With HSEsol, we obtain for HfNb4 (space group C2/m) a density of states within about 0.2 eV of the Fermi energy of 1.063 states/eV per atom.